Calculations on the band of the Si-O stretch of OH bonded to Si (mixed with the motion of the slab's own bonds; bend of OH bonded to Si; 5 modes per cell) at the reacting site before the step Hf-O-H* + TiCl4 → Hf-O-TiCl3* + HCl (earlier: HfCl4 binds at O-H and loses Cl as HCl, then H2O replaces the grafted group's Cl with OH, releasing HCl (three times)) on Q³ α-cristobalite SiO2(101) surface (4.9 SiOH nm⁻²) (computational cell 1.6 nm² in area) with rev-vdW-DF2 (remark: not checked against measurements) yield an infrared intensity (per cell, field normal to the surface) of 320 km/mol.